crystal & system & functional & remark & segregation energy from the film's middle (negative if favorable) [eV per Ca] \\
\hline
a free-standing (001) film of 6 cation layers cut from polar orthorhombic (Pca21) HfO2 & polar axis c, 1×2 cell, with 2 × (OH⁻ added on the positive face and H⁺ added on the negative face), doped with 1 Ca for Hf and 1 O vacancy per 52 Å² cell, dopants in the outermost cation layer at the polarization's positive face & PBEsol on r²SCAN+rVV10 geometries & the same calculation in r2SCAN+rVV10 missed its lab check & -0.403 \\